Simulation summary

## CdHgBr4, 2D sheet
DFT (LDA) results
ionization energy: 7.11 eV

## Pb2PdO3 in Immm, orthorhombic
DFT-PBE results
remark: without LO-TO splitting
top optical phonon: 550 cm-1

## SnReSe4 in P-3m1, trigonal
rev-vdW-DF2 results
density: 7.401 g/cm³
mean distance to the nearest neighbour: 2.633 Å
lattice constant a: 3.699 Å
lattice constant c: 11.76 Å
mean distance from the Re site to its 6 nearest neighbours: 2.563 Å

## GeSc2Se2Te2 in Imm2
DFT (LDA) results
density: 5.512 g/cm³
mean distance to the nearest neighbour: 2.675 Å
lattice constant a: 5.554 Å
lattice constant b: 5.649 Å
lattice constant c: 11.05 Å
mean distance from the Sc site to its first shell of neighbours: 2.762 Å